Computed values

Crystal, Symmetry, System, Method, Atomic volume [Å^3/atom]
antiperovskite Sc3AlC, Pm-3m, -, rSCAN, 18.3
Ca2NiMoSb4, P-4m2, P = 6 GPa, CHGNet 0.3.0 (machine-learned potential), 22.0